DFT results

DFT-r2SCAN run on Ga5AsSb4 (I-4), on the lattice of In5AsSb4 finished: mean NN distance = 2.742 Å, mean distance between the gallium site and the 4 closest atoms = 2.802 Å
SevenNet-0 (machine-learned potential) run on Fe3CuPtNi7 (Pmmm) finished: softest optical mode frequency at q = 0 (negative if unstable) = 64.28 cm-1
RPA@r2SCAN run on trigonal AlIn2CuO5 (P3m1) finished: enthalpy of formation = -1.64 eV/atom
MACE-MPA-0 (machine-learned potential) run on monoclinic ScBi4LaO9 (Cm) finished: atomic volume = 15.9 Å³/atom